{"formula": "SnMoS₄", "sg": "No. 74", "case": "under an applied pressure of 1 GPa", "xc": "PBEsol", "volume per atom [Å³ per atom]": 21.2}
{"formula": "Pt₂Pd₃RuSi₃", "sg": "No. 6", "case": "uniaxial strain ∥ [100]: -0.75%", "xc": "PBE", "calculated band-gap energy [eV]": 0.00}
{"formula": "V₃NO₇", "sg": "No. 160", "xc": "r2SCAN", "largest on-site spin moment [μB]": 1.880}
{"formula": "fluorite-type SnO2", "sg": "Fm-3m", "case": "on the lattice of ZrO2", "experimental value": "unstrained SnO2 (P42/mnm): bulk modulus = 212.3 GPa (adiabatic)", "xc": "PBEsol", "B_0 [GPa]": 221}